First-principles data

Q: What does PBEsol give for CuNi₂Co(11-20) surface in R-3m (film thickness 6.2 Å)?
A: The surface energy σ is 2.55 J m⁻².

Q: What does HSE06+D3(BJ) give for the neutral Vac(Se) defect (site 5 of 6) in ordered HfS₀.₂₅Se₁.₅Te₀.₂₅ in P3m1 (pure-element reservoirs, 36-atom supercell) (remark: doubtful: it includes the strain energy of another functional's geometry)?
A: The formation energy E_f is 4.55 eV.

Q: What does PBEsol give for the Sn(Al) defect in ordered In₀.₅Ga₀.₂₅Al₀.₂₅As in R3m (on 1 of 4 sublattice sites) (remark: doubtful)?
A: The ΔE_sub is 1.06 eV.

Q: What does HSE06 give for Ru₄VSc₃(110) surface in P4/mmm (film thickness 6.6 Å)?
A: The work function φ is 4.25 eV.

Task: estimate the r2SCAN+rVV10 result for TaZr₂Se₆ in R-3.
Answer: DOS near EF (about ±0.4 eV) 0.386 states/eV per atom

Task: estimate the SCAN+rVV10 result for PdLaSiGe in Amm2.
Answer: DOS near EF (about ±0.4 eV) 0.389 states/eV per atom

Q: What does r²SCAN give for the Ca(Sr) defect in Cu₃Sr₂O₅ in Cmmm (on 1 of 8 sublattice sites)?
A: The length of lattice vector a is 3.900 Å, the b lattice parameter is 19.35 Å, the lattice parameter c is 3.439 Å, the doped-site bond distance d_avg, averaged over the 8 nearest neighbours is 2.537 Å and the change in average atomic volume is -1.329 %.

Task: estimate the HSEsol result for the (001) surface of IrCo8 in I4/mmm (3.5 Å film).
Answer: work function φ 4.49 eV

Q: What does MS-B86bl give for Ir₂YO₆ in P-31m (remark: not the ground state; doubtful: it includes the strain energy of another functional's geometry)?
A: The E_form is -1.30 eV/atom.

Task: estimate the HSE06 result for NbZr₂Si₂(100) surface in P4/mbm (film thickness 10.3 Å).
Answer: DOS near EF (about ±0.2 eV) 0.573 states/eV per atom

Task: estimate the r²SCAN result for the Cl(B) defect in CrB-type tantalum monoboride (12.5% Cl substitution).
Answer: length of lattice vector a 3.326 Å, b lattice parameter 9.041 Å, lattice parameter c 3.197 Å, doped-site bond distance d_avg, averaged over the 2 nearest neighbours 2.309 Å and change in average atomic volume 6.730 %

Q: What does r²SCAN give for Zn₅ScMg₄(110) surface in P4/mmm (film thickness 9.2 Å)?
A: The average nearest-neighbor distance is 2.806 Å and the shortest interatomic contact is 2.795 Å.

Task: estimate the HISS result for the (11-20) surface of Co3Zn in R-3m (5.0 Å film).
Answer: work function φ 4.12 eV

Q: What does r2SCAN+SOC give for SnScTe(100) surface in P4/nmm (film thickness 10.1 Å)?
A: The work function φ is 4.52 eV.

Q: What does LDA give for the In(Na) defect (6-fold site) in Sn₃AuNa₂ in P6₃/mmc (on 1 of 8 sublattice sites) (remark: doubtful: it includes the strain energy of another functional's geometry)?
A: The ΔE_sub is 0.94 eV.

Q: What does r²SCAN give for ordered In₀.₆Ga₀.₄As in C2?
A: The length of lattice vector a is 13.21 Å, the b lattice parameter is 5.934 Å, the lattice parameter c is 9.349 Å, the calculated density is 5.476 g/cm³, the average nearest-neighbor distance is 2.514 Å and the β angle of the conventional unit cell is 134.7 degrees.